First-principles data

Within r2SCAN, a Ca dopant on a Si site (Ca_Si) in zinc-blende GeSi (space group F-43m) is found to have a shortest Ca–Ge separation, defect charge +1 of 2.72 Å, a displacement of Ca from the lattice site in charge state +1 of 1.22 Å, a shortest Ca–Ge separation, defect charge 0 of 2.69 Å, a displacement of Ca from the lattice site in charge state 0 of 1.15 Å, a shortest Ca–Ge separation, defect charge -1 of 2.73 Å and a displacement of Ca from the lattice site in charge state -1 of 1.12 Å.